Calculated properties

SevenNet-0 (machine-learned potential) predicts that RhIrO4 (space group Cmmm, No. 65) (remark: without LO-TO splitting) has a highest zone-center phonon frequency of 675 cm⁻¹.
DFT-PBEsol predicts that Sn2GeSi (space group R3m, No. 160) (remark: without LO-TO splitting) has a highest zone-center phonon frequency of 329 cm⁻¹.
PET-OMAD-S (machine-learned potential) predicts that HfNbN2 (space group P-6m2, No. 187) (remark: without LO-TO splitting) has a highest zone-center phonon frequency of 621 cm⁻¹.
SevenNet-0 (machine-learned potential) gives VMo2GeSi5 (space group Cm, No. 8) (remark: without LO-TO splitting) a highest zone-center phonon frequency of 339 cm⁻¹.
PBE+D3 predicts that GaAl4As5 (space group Imm2, No. 44) (remark: without LO-TO splitting) has a highest zone-center phonon frequency of 362 cm⁻¹.
PET-MAD-S 1.6+D3(BJ) (machine-learned potential) predicts that InGaSSe (space group Cm, No. 8) (remark: without LO-TO splitting) has a highest zone-center phonon frequency of 337 cm⁻¹.
PET-OMat-S+D3(BJ) (machine-learned potential) gives In2GaSe3 (space group Cm, No. 8) (remark: without LO-TO splitting) a highest zone-center phonon frequency of 279 cm⁻¹.
PET-OMAD-S (machine-learned potential) predicts that WMoGe2Si2 (space group Amm2) (remark: without LO-TO splitting) has a highest zone-center phonon frequency of 362 cm⁻¹.
MACE-MPA-0 (machine-learned potential) predicts that W3MoSi8 (space group Cmmm, No. 65) (remark: without LO-TO splitting) has a highest zone-center phonon frequency of 400 cm⁻¹.
Stillinger-Weber (force field) gives Cd4ZnS2Se3 (space group Imm2, No. 44) (remark: without LO-TO splitting) a highest zone-center phonon frequency of 415 cm⁻¹.
PBE+D4 gives In2TeSe (space group R3m, No. 160) (remark: without LO-TO splitting) a highest zone-center phonon frequency of 208 cm⁻¹.
SevenNet-0 (machine-learned potential) predicts that Co2AsSb (space group Cm) (remark: without LO-TO splitting) has a highest zone-center phonon frequency of 273 cm⁻¹.
PET-OMAD-S (machine-learned potential) gives Nb2SiC (space group P4/mmm, No. 123) (remark: without LO-TO splitting) a highest zone-center phonon frequency of 500 cm⁻¹.
DFT (LDA) predicts that InAlO3 (space group R3c, No. 161) (remark: without LO-TO splitting) has a highest zone-center phonon frequency of 695 cm⁻¹.
DFT-r2SCAN predicts that Sc2S2Se (space group I-4m2, No. 119) (remark: without LO-TO splitting) has a highest zone-center phonon frequency of 379 cm⁻¹.
PET-MAD-S 1.6 (machine-learned potential) predicts that YScInN3 (space group Imm2, No. 44) (remark: without LO-TO splitting) has a highest zone-center phonon frequency of 537 cm⁻¹.
MACE-MPA-0 (machine-learned potential) predicts that Pd2Ni3 (space group Immm, No. 71) (remark: without LO-TO splitting) has a highest zone-center phonon frequency of 226 cm⁻¹.
DFT-PBEsol gives Ga2AlPAs2 (space group I-4m2, No. 119) (remark: without LO-TO splitting) a highest zone-center phonon frequency of 387 cm⁻¹.
DFT-r2SCAN predicts that TaWMo2 (space group Cmm2, No. 35) (remark: without LO-TO splitting) has a highest zone-center phonon frequency of 250 cm⁻¹.
MACE-MPA-0+D3(BJ) (machine-learned potential) gives Hf2ZrS6 (space group C2/m, No. 12) (remark: without LO-TO splitting) a highest zone-center phonon frequency of 333 cm⁻¹.
MEAM (force field) gives Co6Pd (space group C2/m, No. 12) (remark: without LO-TO splitting) a highest zone-center phonon frequency of 334 cm⁻¹.
EAM (force field) gives AgAl6 (space group R-3, No. 148) (remark: without LO-TO splitting) a highest zone-center phonon frequency of 270 cm⁻¹.
PET-OMat-S (machine-learned potential) predicts that MnFe2 (space group Fmmm, No. 69) (remark: without LO-TO splitting) has a highest zone-center phonon frequency of 278 cm⁻¹.
PET-OMAD-S (machine-learned potential) predicts that Zr3Ti2VC6 (space group C2/m, No. 12) (remark: without LO-TO splitting) has a highest zone-center phonon frequency of 698 cm⁻¹.
SevenNet-0 (machine-learned potential) predicts that CaSc2CO2 (space group I4/mmm) (remark: without LO-TO splitting) has a highest zone-center phonon frequency of 640 cm⁻¹.
PET-OMAD-S (machine-learned potential) predicts that Li4Ag2PbBi (space group R3m, No. 160) (remark: without LO-TO splitting) has a highest zone-center phonon frequency of 310 cm⁻¹.
DFT-PBEsol predicts that RuIrO4 (space group Cmmm, No. 65) (remark: without LO-TO splitting) has a highest zone-center phonon frequency of 722 cm⁻¹.
PET-OMAD-S (machine-learned potential) gives TiNbSi2 (space group Cmmm, No. 65) (remark: without LO-TO splitting) a highest zone-center phonon frequency of 388 cm⁻¹.
EAM (force field) gives Ti3Mo4 (space group C2/m, No. 12) (remark: without LO-TO splitting) a highest zone-center phonon frequency of 302 cm⁻¹.
PET-OMat-S (machine-learned potential) predicts that AuGaAl (space group F-43m) (remark: without LO-TO splitting) has a highest zone-center phonon frequency of 207 cm⁻¹.
PET-OMat-S (machine-learned potential) predicts that FeCo2Ni (space group I-4m2) (remark: without LO-TO splitting) has a highest zone-center phonon frequency of 271 cm⁻¹.
MACE-MPA-0 (machine-learned potential) gives Mg2PtAg (space group P4/mmm, No. 123) (remark: without LO-TO splitting) a highest zone-center phonon frequency of 256 cm⁻¹.